Calculated properties

## Ru(10-10) slab, initially bare, with O surface coverage of 1.1 atoms per square nanometre, reaction 1/2 O2(g) → O(surface), lateral cell area of 0.92 nm²
rev-vdW-DF2//r2SCAN+rVV10 results
remark: r2SCAN+rVV10 missed its lab check; its electronic state is in doubt; r2SCAN+rVV10's magnetism here may be an artefact
mean energy change of the reaction on going from zero to this coverage: -2.86 eV

## clean Si(001)-(2×1) surface, reaction SiH2Cl2(g) → SiHCl2* + H* (dissociative adsorption) at neighbouring atoms of two dimers in one row (bare Si and bare Si), 2.36 nm² slab cell
RPBE//r2SCAN+rVV10 results
remark: r2SCAN+rVV10 missed its lab check on barriers; the path was followed in a higher electronic state
E<sub>a</sub> from the adsorbed state: 0.20 eV
transition state energy with respect to the isolated reactants: 0.44 eV
E<sub>a</sub>,rev: 1.77 eV
max(E<sub>j</sub> − E<sub>i</sub>) over all states i and later states j of the reaction path: 0.44 eV

## cubic SiC in F-43m, Al_Si at the C-core Lomer edge dislocation, Burgers vector 1/2⟨110⟩, line along ⟨110⟩, glide plane (001), core structure: 5/7 ring, one defect per 12.3 Å of line
dielectric-dependent r2SCAN hybrid on r2SCAN geometries results
remark: the same calculation in r2SCAN missed its lab check in Si; the crystal between the cell's cores is strongly sheared
E<sub>b</sub> to the dislocation (q = -1, E<sub>b</sub> > 0 attractive): 1.26 eV

## 0°-aligned BN bilayer undergoing interlayer slip from Ab-Bc to Ab-Ca stacking, anion sites in capitals, lowest plane first, at a biaxial strain of -1%
DFT (LDA) results
remark: not checked against measurements
E<sub>DW</sub> (shear wall, FK model): 0.738 eV/nm
tensile domain-wall energy per unit length in the FK model: 1.216 eV/nm
FK-model width of a tensile domain boundary: 10.94 nm

## zinc-blende BP in F-43m, C on P's site, charge -1, no free-carrier scattering, 1e20 defects/cm³
PBEsol (partly with r2SCAN force constants) + T-matrix and Boltzmann transport results
remark: the same calculation in r2SCAN missed its lab check on dopants that give free carriers; from a small supercell, whose images affect the defect strongly
average phonon-defect scattering rate at 1.5 THz due to the mass difference only: 0.014 ns⁻¹
average phonon-defect scattering rate at 2 THz due to the mass difference only: 0.044 ns⁻¹
average phonon-defect scattering rate at 3 THz due to the mass difference only: 0.22 ns⁻¹
average phonon-defect scattering rate at 4 THz due to the mass difference only: 0.72 ns⁻¹
average phonon-defect scattering rate at 6 THz due to the mass difference only: 4.4 ns⁻¹
average phonon-defect scattering rate at 8 THz due to the mass difference only: 18 ns⁻¹

## *Al(CH<sub>3</sub>)Cl → *AlCl + *CH<sub>3</sub> on the Al-terminated (110) facet of Al<sub>3</sub>Ta
harmonic transition-state theory on RPBE//rev-vdW-DF2 results
remark: the saddle has no imaginary mode on a rigid slab
200 °C forward rate constant, log10(k/s⁻¹): 6.2
300 °C forward rate constant, log10(k/s⁻¹): 7.3
400 °C forward rate constant, log10(k/s⁻¹): 8.2
base-10 logarithm of the per-site reverse rate constant in s⁻¹ at 300 °C and unit coverages: 12.3

## amorphous InGaZnO_x (In/Ga/Zn molar ratio 10/1/1), O atom (bonded to 3 In; 3.45 Å from the defect) at an O vacancy (charge 0; the missing O was bonded to 3 In; nearest metals In at 1.5 Å, In at 1.9 Å, In at 2.6 Å, In at 3.0 Å and In at 3.5 Å)
DFT-r2SCAN results
remark: such values missed their lab check; a learned potential made the glass
C_Q(¹⁷O): 5.07 MHz
quadrupole asymmetry parameter η: 0.34

## perovskite SrTiO<sub>3</sub> with 1 Ti substituting for Sr and 1 Sr vacancy per 8 formula units, most stable configuration found, fully relaxed cell
DFT-PBEsol results
remark: not checked against measurements
energy relative to 0.75 perovskite SrTiO3 + 0.375 rutile TiO2: 258.5 meV per formula unit

## orthorhombic HfSi in Pnma, 0.2 at.% Hf-rich
r2SCAN + dilute-defect thermodynamics results
remark: this method missed its lab check on diffusion in compounds
apparent activation energy for diffusion parallel to c by the Si vacancy mechanism at 300 °C, formation and migration energies combined: 3.79 eV
apparent c-axis diffusion activation energy at 300 °C, Hf antisite–vacancy complex mechanism, formation plus migration: 3.54 eV
effective activation energy of Si interstitial diffusion along the c axis at 300 °C (formation + migration): 8.57 eV

## the reactant complex of the gas-phase protolysis Ga(C2H5)3 + N2H4 → Ga(NH2NH)(C2H5)2 + C2H6, singlet
PBE0-D3(BJ)//ωB97X-D3(BJ) results
remark: not checked against measurements
enthalpy change from the free reactants at 298 K: -77.5 kJ/mol

## Mo/MoO<sub>2</sub>/Mo via interface, bcc (110) on both sides, with ≈14 Å of melt-quenched MoO<sub>2</sub>, min. energy over 3 small samples, stack read from bottom to top, orientation relationship: close-packed rows parallel
DFT-r2SCAN results
remark: this method missed its lab check; a learned potential made the glass
unrelaxed work of separation at the weakest rigid cut: 2.73 J/m^2
relaxed W<sub>sep</sub> at the weakest rigid cut: 1.34 J/m^2
unrelaxed separation work between the underlying Mo and the MoO<sub>2</sub>: 10.99 J/m^2
unrelaxed separation work between the MoO<sub>2</sub> and the overlying Mo: 6.97 J/m^2

## SnBr<sub>2</sub> + Br channel of gas-phase SnBr<sub>3</sub> dissociation
ωB97M-V//ωB97X-D3(BJ) results
remark: not checked against measurements
bond strength (BDE, 0 K): 1.38 eV

## amorphous gallium zinc oxide with an atomic Ga:Zn ratio of 1:1, O atom (bonded to 1 Ga and 2 Zn; 3.01 Å from the defect) at interstitial H (charge -1; as a hydroxyl; nearest metals Ga at 2.3 Å, Zn at 2.5 Å, Zn at 2.8 Å, Zn at 2.9 Å and Zn at 3.0 Å)
DFT-r2SCAN results
remark: such values missed their lab check; a learned potential made the glass; metals trap two of the electrons, and in HSE06 such forms are almost never as stable as charge +1; includes a lasting rearrangement of the glass
C_Q(¹⁷O): 5.01 MHz
quadrupole asymmetry parameter η: 0.61

## CH<sub>2</sub>OH* fragmentation step giving CH<sub>2</sub>* + OH* on an Rh(211) slab
harmonic transition-state theory on RPBE//rev-vdW-DF2 results
200 °C forward rate constant, log10(k/s⁻¹): 6.9
300 °C forward rate constant, log10(k/s⁻¹): 8.1
400 °C forward rate constant, log10(k/s⁻¹): 9.0
base-10 logarithm of the per-site reverse rate constant in s⁻¹ at 300 °C and unit coverages: 1.2

## α-quartz SiO<sub>2</sub> in P3<sub>2</sub>21, complex formed by Al replacing Si and As replacing Si (Al<sub>Si</sub>–As<sub>Si</sub>), charge 0, C1 symmetry, local vibrational mode: the only one, mostly of atoms other than the defect's Al, in a phonon gap
DFT-r2SCAN results
mode kinetic energy fraction on O at 1.80 Å from the defect's Al: 0.70
kinetic energy fraction of the mode localized on an As atom near the defect: 0.13
kinetic energy fraction of the mode localized on an O atom near the defect: 0.08

## the gas-phase dissociation AcOH → OAc + H, parent molecule: acetic acid
PBE0-D3(BJ)//ωB97X-D3(BJ) results
remark: not checked against measurements
bond strength (BDE, 0 K): 4.42 eV

## amorphous gallium zinc oxide with an atomic Ga:Zn ratio of 5:1, Ga atom (neighbours O at 1.86, 1.92, 1.92, 2.04 and 2.13 Å; nearest metal Ga at 3.01 Å; 4.83 Å from the defect) at an O vacancy holding two H (charge +1; as H2; the missing O was bonded to 3 Ga; nearest metals Ga at 1.7 Å, Ga at 2.6 Å, Ga at 2.8 Å, Ga at 2.9 Å and Ga at 3.4 Å)
DFT-r2SCAN results
remark: not checked against measurements; a learned potential made the glass; this method's Ga and In couplings were 30 to 70% too small in two measured radicals; the isotropic part lacks core polarization; this form is never the stable one in HSE06
isotropic average Tr(A)/3 of the ⁶⁹Ga hyperfine tensor: 70.2 MHz
smallest-magnitude principal value of the ⁶⁹Ga hyperfine tensor: 68.1 MHz
⁶⁹Ga hyperfine coupling A<sub>yy</sub> (intermediate-magnitude principal value): 68.4 MHz
⁶⁹Ga HFC tensor principal value of greatest magnitude: 74.1 MHz

## [ReO<sub>3</sub>F(H<sub>2</sub>O)<sub>2</sub>](aq), singlet state, distorted octahedral geometry
ωB97M-V/SMD//B3LYP-D4 with no outer waters results
Wiberg bond index (WBI) between Re and F: 0.47
WBI_min(Re–O<sub>oxo</sub>): 1.52
highest Wiberg bond index between rhenium and an oxo oxygen: 1.58
Re–O(water) Wiberg bond order: 0.21

## bare RuAl(110) surface, surface Al atom (bonded to 6 Ru and 4 Al, and to Cl of the adsorbate; 0.1 Å below the adsorbate-free surface's top heavy atom; one of 2 alike) beside reacted InCl3 (split into ClIn (on Ru) and 2 × Cl (on Al and Ru)), surface concentration Γ = 1.00 nm⁻²
RPBE ΔSCF on r2SCAN+rVV10 geometries results
remark: its lab check passed, but had no case like this; other products may be lower
binding energy offset of the aluminum 2p3/2 photoemission peak from the substrate's own peak: 0.64 eV

## Rh(PF<sub>3</sub>) adsorbed on Si-terminated MnP-type RhSi(011) (axes b < a < c)
RPBE//rev-vdW-DF2 results
remark: the same calculation in rev-vdW-DF2 missed its lab check
ΔE<sub>f</sub> [Rh(s), HF(g), PH<sub>3</sub>(g), H<sub>2</sub>(g) reference]: -1.81 eV

## N_O defect in amorphous InGaZnO<sub>4</sub>, E<sub>F</sub> at CBM, vs. ½N<sub>2</sub> and ½O<sub>2</sub>, original O-site coordination: 1 Zn (1.96 Å) + 2 In (2.03, 2.08 Å)
DFT-HSE06 results
remark: a learned potential made the glass; not checked against measurements, and a related check on crystals missed; one site in one model
charged-state formation energy (q = +1): 5.80 eV
charged-state formation energy (q = -1): 4.22 eV

## bare NiAl(110), surface Al atom (bonded to 6 Ni and 4 Al, and to O of the adsorbate; 0.1 Å above the adsorbate-free surface's top heavy atom) beside intact adsorbed H2O2, coverage 1.08 per nm²
r2SCAN ΔSCF on r2SCAN+rVV10 geometries results
remark: its lab check passed, but had no case like this; its calibration, in a metal, may not carry over; at best metastable, as a reacted form is lower
binding energy of the Al 2p3/2 photoemission line (zero at the Fermi level, calibrated using one measured line): 72.75 eV

## [Ca(C<sub>6</sub>H<sub>4</sub>O<sub>2</sub>)(H<sub>2</sub>O)<sub>6</sub>](aq), capped octahedral, singlet, ligand bound by 1 phenolic O; ligand, in any protonation state: catecholate
B3LYP-D4/C-PCM with no outer waters results
highest harmonic frequency: 3850 cm-1

## amorphous Si<sub>3</sub>N<sub>4</sub> with surface densities of 4.3 NH<sub>2</sub> and 4.3 NH per nm², reaction N-H* + WF6 → N-WF5* + HF at a full inhibitor layer of acetylacetone (enol) (bound by Hacac + NH2* → C5H7O2* + NH3; 3.4 per nm²), 1.16 nm² surface unit cell, gas-phase pressure of 10 Pa
transition-state theory on r2SCAN+rVV10 results
remark: not checked against measurements; a structure isn't fully relaxed; from a constrained structure, not a true saddle; its edge-sharing tetrahedra may be unusually reactive; one patch of a glass that a learned potential made; the slab has a lower form; with estimated vibrations
lg(A/s⁻¹) for the forward reaction of the adsorbed reactant, T = 400 °C: 12.7
log10 of the rate constant from the adsorbed state in s⁻¹ at 400 °C: -14.2